Co$_2$Pt$_3$Cu$_3$ intermetallic (space group R3m, No. 160) was studied in r2SCAN, where its energy of formation equals 0.07 eV/atom.
The (100) surface of SrRhZn (space group P4/nmm) (11.2 Å film) was studied in AM05 (remark: doubtful: it includes the strain energy of another functional's geometry), where its surface energy equals 1.09 J/m2.
Neutral selenium on the sulfur site (Se$_{S}$) (site 2 of 4) in Pt$_5$S$_4$Se$_5$Te (space group P3m1, No. 156) (45-atom cell, chemical potentials of the pure elements) was studied in r2SCAN (remark: doubtful: it includes the strain energy of another functional's geometry), where its defect formation energy equals 0.01 eV.
Within PBEsol, cadmium at the indium position (Cd$_{In}$) (11-fold site) in Pt$_2$In$_3$ intermetallic (space group P$\bar{3}$m1, No. 164) (on 1 of 18 sublattice sites) is found to have a density of states within about 0.4 eV of the Fermi level of 0.248 states/eV per atom.